Within r²SCAN, ruthenia (space group Pa-3, cubic) is found to have a density of states N(E) averaged over approximately EF ± 0.4 eV of 0.511 states/eV per atom. ordered Hf0.2Ti0.8C (space group C2/m, monoclinic) was studied in r²SCAN+SOC, where its density of states N(E) averaged over approximately EF ± 0.4 eV equals 0.137 states/eV per atom. Fe replacing Ca (Fe_Ca) in infinite-layer CuCaO2 (on 1 of 8 sublattice sites) was studied in OFR2, where its density of states N(E) averaged over approximately EF ± 0.4 eV equals 0.233 states/eV per atom, its spin polarization near the Fermi level equals -10.94 %, its cell spin magnetic moment equals 4.638 Bohr magnetons and its maximum local spin moment equals 3.854 Bohr magnetons. Within r²SCAN, a neutral La vacancy (next to 3 Sn and 3 Te) in La6Sn2Te3S (space group P-1) (36-atom cell) is found to have a density of states N(E) averaged over approximately EF ± 0.4 eV of 0.393 states/eV per atom. A neutral Au-on-Ga antisite defect (Au_Ga) in Al2GaAu3 (space group P21/m, monoclinic) (24 atoms per supercell) was studied in r²SCAN+D3(BJ)+SOC, where its density of states N(E) averaged over approximately EF ± 0.4 eV equals 0.271 states/eV per atom. Cr replacing Mo (Cr_Mo) in β-Mn-type Al2Mo3C (on 1 of 12 sublattice sites) was studied in GGA-PBEsol, where its density of states N(E) averaged over approximately EF ± 0.4 eV equals 0.654 states/eV per atom, its spin polarization near the Fermi level equals 5.47 %, its cell spin magnetic moment equals 1.57 Bohr magnetons and its maximum local spin moment equals 1.299 Bohr magnetons. Nb2Ta3C2N3 (space group P3m1, trigonal) was studied in HSEsol, where its density of states N(E) averaged over approximately EF ± 0.4 eV equals 0.346 states/eV per atom. Ta replacing Hf (Ta_Hf) in ordered Hf0.5Zr1.5C (space group P-3m1, trigonal) (16.7% Ta substitution) was studied in r²SCAN, where its density of states N(E) averaged over approximately EF ± 0.4 eV equals 0.715 states/eV per atom. Within r²SCAN+SOC, PdPtHfSc (space group F-43m, cubic) is found to have a density of states N(E) averaged over approximately EF ± 0.4 eV of 0.754 states/eV per atom. Within r²SCAN+SOC, Au5Ag4Zn4 (space group P-1) (remark: doubtful) is found to have a density of states N(E) averaged over approximately EF ± 0.4 eV of 0.299 states/eV per atom. HgSn2MgTe4 (space group P2/m, monoclinic) was studied in GGA-PBEsol, where its density of states N(E) averaged over approximately EF ± 0.4 eV equals 0.310 states/eV per atom. Within r²SCAN, a neutral Al vacancy (V_Al) (site 2 of 10) in Al5Co (space group P3m1, trigonal) (48 atoms per supercell) is found to have a density of states N(E) averaged over approximately EF ± 0.4 eV of 0.410 states/eV per atom, a spin polarization near the Fermi level of -16.00 %, a cell spin magnetic moment of 7.661 Bohr magnetons and a maximum local spin moment of 1.376 Bohr magnetons. Sb replacing P (Sb_P) in Ni4Nb5P4 (space group P-1, triclinic) (on 1 of 8 sublattice sites) was studied in GGA-PBEsol, where its density of states N(E) averaged over approximately EF ± 0.4 eV equals 0.515 states/eV per atom. GaFe7 (space group I4/mmm, tetragonal) was studied in GGA-PBEsol, where its density of states N(E) averaged over approximately EF ± 0.4 eV equals 0.933 states/eV per atom, its spin polarization near the Fermi level equals 2.87 % and its maximum local spin moment equals 2.335 Bohr magnetons. Within r²SCAN, Bi4AgRhLa2 (space group P-4m2, tetragonal) is found to have a density of states N(E) averaged over approximately EF ± 0.4 eV of 0.617 states/eV per atom. Within r²SCAN, MoNb5 (space group C2/m, monoclinic) is found to have a density of states N(E) averaged over approximately EF ± 0.4 eV of 1.140 states/eV per atom.